{"compound": "pyrrole adsorbed on a free monolayer of MoS2", "system": "molecularly adsorbed at 0.72 per nm²", "method": "r2SCAN+rVV10", "shortest nonbonded distance from adsorbate N to surface S [Å]": 3.22}
{"compound": "alpha-quartz SiO2", "system": "N–P complex (N_O–P_Si), defect charge 0, C1 point symmetry", "method": "PBEsol at r2SCAN's lattice", "bond length P-N (at the defect) [Å]": 1.527}
{"compound": "acid hydrolysis of the Si-O bond in SiF3-OH by aqueous H3O⁺", "system": "associative pathway, 3 additional explicit waters, etchant concentration 1 mol/L", "method": "ωB97M-V/SMD//B3LYP-D4", "remark": "this method missed its lab check; the change with temperature is unreliable; probably too high, as the hydronium must stay beside the bond", "Gibbs energy barrier at 80 °C (largest rise from the reactants or any minimum reached first) [kJ/mol]": 82.9, "log10 of the Eyring rate per bond in s⁻¹ (80 °C, 1 mol/L of etchant)": 0.6, "Gibbs energy barrier at 160 °C (largest rise from the reactants or any minimum reached first) [kJ/mol]": 101.1, "log10 of the Eyring rate per bond in s⁻¹ (160 °C, 1 mol/L of etchant)": 0.8}
{"compound": "non-crystalline In-Zn oxide of metal composition In:Zn = 2:1", "system": "Zn atom (bonded to 4 O at 1.91 to 2.07 Å), sample 2, generated by quenching, no defect introduced", "method": "r2SCAN with semicore states", "remark": "such values missed their lab check; a learned potential made the glass; the sign means little, as η is near 1", "quadrupole coupling C_Q of ⁶⁷Zn [MHz]": 28.7}
{"compound": "stack of MoSe2, MoSe2 and WSe2 (bottom to top) in AbA BaB CbC stacking", "system": "atomic planes listed from the bottom, A/B/C for anions, layers strained to share one in-plane unit cell", "method": "r2SCAN+rVV10", "remark": "not checked against measurements", "valence band maximum relative to the vacuum above (at Γ) [eV]": -5.183, "share of the valence band maximum on layer 1 from the bottom [%]": 16, "share of the valence band maximum on layer 2 from the bottom [%]": 56, "share of the valence band maximum on layer 3 from the bottom [%]": 28, "conduction band minimum relative to the vacuum above (at 0.56 of the way from Γ to K) [eV]": -3.967, "share of the conduction band minimum on layer 1 from the bottom [%]": 40}
{"compound": "amorphous Al2O3", "system": "one H2 molecule, at one cell's bottleneck, in a ring of 6 Al and 6 O atoms, centred 1.62 Å from the nearest atom of the undisturbed glass, closest contact H to Al 1.91 Å", "method": "rev-vdW-DF2 on r2SCAN+rVV10 geometries", "remark": "not checked against measurements; a learned potential made the glass", "barrier to permeation (highest point of the easiest path through the glass, relative to the free gas) [eV]": 2.65, "barrier to diffusion (highest point of the easiest path through the glass, relative to the lowest site) [eV]": 2.59}
{"compound": "Sr-substituted polar orthorhombic Hf0.5Zr0.5O2 with Sr on 6.25% of cation sites and 3.12% of the O sites vacant to compensate it", "system": "(111) film, 0% biaxial strain, one Hf15Zr15Sr2O62 SQS", "method": "r2SCAN+rVV10", "mean Born effective charge of Sr [e]": 2.64, "mean Born effective charge of Hf [e]": 5.19, "mean Born effective charge of Zr [e]": 5.26, "mean Born effective charge of O [e]": -2.61}
{"compound": "Si-Si scission by NH3(aq) (Si model cluster: SiH(SiH3)2-SiH3)", "system": "direct reaction in 1 M etchant without forming an adduct, 3 extra explicit solvent waters", "method": "LC-ωPBE-D3(BJ)/SMD//B3LYP-D4", "remark": "this method missed its lab check", "Gibbs energy barrier at 25 °C (largest rise from the reactants or any minimum reached first) [kJ/mol]": 160.7, "log10 of the Eyring rate per bond in s⁻¹ (25 °C, 1 mol/L of etchant)": -15.4}
{"compound": "the gas-phase dissociation In(SiH3)3 → In(SiH3)2 + SiH3", "method": "ωB97M-V//ωB97X-D3(BJ)", "remark": "not checked against measurements", "bond dissociation energy at 0 K [eV]": 2.64}
{"compound": "amorphous phase of In-Ga-Zn-O with 1:1:2 cation stoichiometry", "system": "O atom (bonded to 1 Ga and 3 Zn at 1.92 to 2.02 Å), sample 3, generated by quenching, no defect introduced", "method": "HSE06 on r2SCAN geometries", "remark": "such values missed their lab check; a learned potential made the glass", "quadrupole coupling C_Q of ¹⁷O [MHz]": 0.99}
{"compound": "gaseous ZnMe(OMe2)", "system": "name: (dimethyl ether)(methyl)zinc", "method": "ωB97M-V//ωB97X-D3(BJ)", "remark": "not checked against measurements", "adiabatic electron affinity (the anion is in loosely held pieces) [eV]": 0.81}
{"compound": "TiCl adsorbed on Si-terminated TiSi(210) (axes b < c < a)", "method": "rev-vdW-DF2", "remark": "this method missed its lab check", "formation energy (against Ti(s), HCl(g) and H2(g)) [eV]": -1.40}
{"compound": "amorphous In-Ga oxide (In:Ga = 1:1)", "system": "In atom (bonded to 6 O; 3.98 Å from the defect) at an O vacancy (charge +2; the missing O was bonded to 2 In and 1 Ga; nearest metals In at 2.1 Å, Ga at 2.5 Å, In at 2.6 Å, In at 3.2 Å and In at 3.3 Å)", "method": "r2SCAN", "remark": "such values missed their lab check, which had only other elements; a learned potential made the glass; includes a lasting rearrangement of the glass", "quadrupole coupling C_Q of ¹¹⁵In [MHz]": 110, "field-gradient asymmetry η": 0.87}
{"compound": "Al-O bond scission in Al(OH)2(H2O)-OSi(OH)3 (Al silicate cluster model) by H2O2 in water without O-O bond cleavage", "system": "3 additional explicit waters, etchant concentration 1 mol/L, via initial coordination of the entering group to the metal", "method": "LC-ωPBE-D3(BJ)/SMD//B3LYP-D4", "remark": "this method missed its lab check; the metal has fewer neighbors than in many solids, so may react far more easily than its film; the metal may hold too few waters; ωB97M-V's barriers on metals are below measured ones; forms with a further bridge, which can be much lower, were left out", "Gibbs energy barrier at 25 °C (largest rise from the reactants or any minimum reached first) [kJ/mol]": 62.9, "log10 of the Eyring rate per bond in s⁻¹ (25 °C, 1 mol/L of etchant)": 1.8}
{"compound": "process H2O2 + SiH(GeH3)2(SiH3) → H2O + Si(OH)(GeH3)2(SiH3) in the aqueous phase", "system": "undissociated solutes at 1 mol L⁻¹ in pure water, no explicit solvent molecules", "method": "r2SCAN-D4/SMD//B3LYP-D4", "remark": "checked against only a few measurements", "Gibbs energy of reaction at 25 °C [kJ/mol]": -391.3}
{"compound": "clean monoclinic HfO2(001)", "system": "ordered monolayer of the amine C12H27N (R-NH2 → RNH2*, R = dodecyl), 2.53 molecules per square nanometre, with 2 in the computational cell", "method": "optB88-vdW on rev-vdW-DF2 geometries", "remark": "not checked against measurements; includes a rearrangement of the surface", "reaction energy per molecule (from the uncoated surface and the gas, negative if favourable) [eV]": -3.01}
{"compound": "bare W(110) versus amorphous Si3N4 with 4.3 NH2 and 4.3 NH per nm²", "system": "initial uptake of HfCl4 after the inhibitor 1-hexene (100 Pa; a layer with a one-molecule gap in each cell wherever it stays), precursor at 10 Pa", "method": "transition-state theory on r2SCAN+rVV10 (no better than guessing on published processes)", "remark": "this method missed its lab check on sticking probabilities; first steps on ideal surfaces, not a film's selectivity; one patch of a glass that a learned potential made; the limits are for a further step that takes 1 s or no time; the slab has a lower form; this approach missed its lab check on selectivity; uptake on Si3N4 may be too high; uptake on W(110) is rough", "lower limit of log10 of the uptake rate on W(110) over that on Si3N4 (250 °C)": -4.2, "lower limit of log10 of the uptake rate on W(110) over that on Si3N4 (350 °C)": -6.4, "upper limit of log10 of the uptake rate on W(110) over that on Si3N4 (250 °C)": -0.3, "upper limit of log10 of the uptake rate on W(110) over that on Si3N4 (350 °C)": -0.8}
{"compound": "gas-phase dissociative electron attachment e⁻ + MoCl2(NCMe) → MoCl(NCMe)⁻ + Cl", "system": "NCMe: acetonitrile", "method": "ωB97M-V//ωB97X-D3(BJ)", "remark": "not checked against measurements; spin-contaminated", "thermochemical threshold energy at 0 K [eV]": 3.51}
{"compound": "P4mm PbTiO3(001) ferroelectric capacitor with SrO-terminated SrMoO3(001) top and bottom electrodes in short circuit", "system": "thickness 17 cation planes, terminated by TiO2, SrMoO3 in the cubic perovskite structure strained to match the ferroelectric, abrupt junctions, single-domain state", "method": "r2SCAN+rVV10", "remark": "not checked against measurements; carriers spilled into the film in r2SCAN+rVV10, so barriers and fields reflect a pinned band edge, not the interface", "out-of-plane polarization in the film's middle as a share of the bulk's [%]": 73}
{"compound": "amorphous Al2O3 between Mo(110) electrodes with 6.2 more O per nm²", "system": "O atom (bonded to 3 Al at 1.74 to 1.92 Å; 3.1 Å from the defect's centre; 3.5 Å into the amorphous Al2O3 from the electrode's outer plane) at interstitial N (1.3 Å outside the electrode's outer plane) in a stack", "method": "r2SCAN ΔSCF", "remark": "atoms' shifts narrowly missed their lab check; one small model of the interface; the stack has a lower, rebuilt form; includes a wider rearrangement of the stack; the shift's zero is unsure by a few tenths of an eV", "core-level O 1s binding-energy shift (relative to the mean line 3 to 5.5 Å from the metal in the amorphous Al2O3 without the defect) [eV]": -0.37}
{"compound": "all-amorphous SiO2-on-InGaZnO4 stack", "system": "O atom (bonded to 1 Si at 1.62 Å and 1 In at 2.09 Å with an angle of 125°; 0.8 Å into the amorphous InGaZnO4 from the interface) in a stack", "method": "r2SCAN ΔSCF on HSE06 geometries", "remark": "atoms' shifts narrowly missed their lab check; one small model of the interface", "core-level O 1s binding-energy shift (relative to the mean line inside the amorphous InGaZnO4) [eV]": 0.42}
{"compound": "molecular O2 trapped interstitially in an amorphous In/Ga/Zn oxide, In:Ga:Zn = 10:1:1", "system": "site bordering a void, geometry at charge 0: spin-triplet O2, one O without metal bonds, the other with d(O–In) = 2.43 Å", "method": "HSE06 (relaxed in HSE06)", "remark": "a learned potential made the glass; not checked against measurements, and a related check on crystals missed; one site in one model", "effective correlation energy U [eV]": 0.33}
{"compound": "amorphous WO3 with 4.1 OH per nm² (a model of tungsten's native oxide)", "system": "reaction [C5H13O2Si]* + Ru(tmm)(CO)3 → [C5H13O2Si]Ru(tmm)(CO)2* + CO (Ru(tmm)(CO)3 = tricarbonyl(trimethylenemethane)ruthenium) at a full inhibitor layer of trimethoxy(propyl)silane (bound by Si(nPr)(OMe)3 + H* → SiC5H13O2* + CH4O; 2.0 per nm²), less one molecule per cell,, 1.46 nm² cell", "method": "rev-vdW-DF2//r2SCAN+rVV10", "remark": "not checked against measurements; one patch of a glass that a learned potential made", "reaction energy (from the separated reactants to the adsorbed products) [eV]": 0.86, "reaction energy (from the separated reactants to the separated products) [eV]": 1.07}
{"compound": "Ni(tmeda)Cl2 adsorbed on Ni(111)", "system": "tmeda: tetramethylethylenediamine", "method": "detailed balance with unit sticking on r2SCAN+rVV10//rev-vdW-DF2", "remark": "the same calculation in rev-vdW-DF2 missed its lab check on binding energies; may be bound too weakly, as this method favours another spin; some starts fell apart, so it may be short-lived", "log10 of the desorption rate constant in s⁻¹ (200 °C)": -8.2, "log10 of the desorption rate constant in s⁻¹ (300 °C)": -3.9, "log10 of the desorption rate constant in s⁻¹ (400 °C)": -0.9}
{"compound": "gaseous Htriaz", "system": "name: 1,3-diisopropyltriazene", "method": "binary-encounter-Bethe (BEB) theory on Hartree-Fock orbitals with an ωB97M-V threshold", "remark": "not checked against measurements", "electron energy at the peak of the ionization cross section [eV]": 79}
{"compound": "MgO", "space_group": "Fm-3m", "system": "Co on Mg's site, charge +1, no free-carrier scattering, 1e20 defects/cm³", "method": "HSE06 (partly with r2SCAN force constants) + T-matrix and Boltzmann transport", "remark": "the same calculation in r2SCAN missed its lab check on dopants that give free carriers; the defect's scattering is probably a little low", "mean phonon-defect scattering rate from the force-constant change alone (2 THz) [ns⁻¹]": 0.020, "mean phonon-defect scattering rate from the force-constant change alone (3 THz) [ns⁻¹]": 0.13, "mean phonon-defect scattering rate from the force-constant change alone (4 THz) [ns⁻¹]": 0.65, "mean phonon-defect scattering rate from the force-constant change alone (6 THz) [ns⁻¹]": 12, "mean phonon-defect scattering rate from the force-constant change alone (8 THz) [ns⁻¹]": 65, "mean phonon-defect scattering rate from the force-constant change alone (12 THz) [ns⁻¹]": 84}
{"compound": "isolated neutral Si–Au diatomic system", "system": "head-on approach along the lowest potential curve found, at the stated c.m. energy", "method": "scalar-relativistic Hartree-Fock", "remark": "not checked against measurements", "distance of closest approach (at 1000 eV) [Å]": 0.579, "distance of closest approach (at 3000 eV) [Å]": 0.4046}
{"compound": "hafnon (HfSiO4)", "system": "O vacancy (V_O), charge +1, spin 1/2, about Cs symmetry, nucleus: Hf with 8 O at 2.09 to 2.27 Å, 3.65 Å from the atom with the most spin", "method": "r2SCAN on HSE06 geometries", "remark": "this charge is never the stable one; the isotropic part lacks core polarization", "isotropic ¹⁷⁷Hf hyperfine coupling a [MHz]": 23.8, "axial ¹⁷⁷Hf hyperfine coupling b (A∥ = a + 2b) [MHz]": 1.94}
{"compound": "bare Ru(0001)", "system": "(ethylcyclopentadienyl)(pyrrolyl)ruthenium adsorbed on a full inhibitor layer of acetic acid (bound by AcOH → C2H3O2* + ½ H2; 7.6 per nm²), 1.57 nm² cell", "method": "rev-vdW-DF2//r2SCAN+rVV10", "remark": "not checked against measurements", "molecular adsorption energy (negative if bound) [eV]": -0.46}
{"compound": "LuNiAl4", "space_group": "Cmcm", "system": "r2SCAN structure, axes a < c < b", "method": "r2SCAN + spin-orbit coupling", "mean Fermi velocity [×10⁵ m/s]": 6.71}
{"compound": "amorphous phase of In-Ga-Zn-O with 3:1:1 cation stoichiometry", "system": "O atom (neighbours Ga at 1.87 Å (which has 5 O), In at 2.18 Å (5 O), In at 2.25 Å (6 O), In at 2.30 Å (5 O)), quenched, defect-free, sample ID 3, 1 eV broadening applied, energy calibrant: measured ZnO peak", "method": "LAK with a full core hole on r2SCAN geometries", "remark": "not checked against measurements; a learned potential made the glass", "peak cross-section of the O K-edge absorption (1st of 3 peaks) [Mb]": 1.12, "peak cross-section of the O K-edge absorption (2nd of 3 peaks) [Mb]": 0.90, "peak cross-section of the O K-edge absorption (3rd of 3 peaks) [Mb]": 0.35}
{"compound": "tetragonal lanthanum osmium silicide LaOsSi3", "space_group": "I4mm", "system": "at the r2SCAN equilibrium geometry", "method": "HSE06 + Boltzmann transport with a constant mean free path", "remark": "not checked against measurements", "transverse orbital magnetoresistance Δρ/ρ (averaged over three axes, with field times mean free path at 100 T nm) [%]": 0.58, "transverse orbital magnetoresistance Δρ/ρ (averaged over three axes, with field times mean free path at 1000 T nm) [%]": 24, "longitudinal orbital magnetoresistance Δρ/ρ (averaged over three axes, with field times mean free path at 100 T nm) [%]": 0.17, "longitudinal orbital magnetoresistance Δρ/ρ (averaged over three axes, with field times mean free path at 1000 T nm) [%]": 6.3}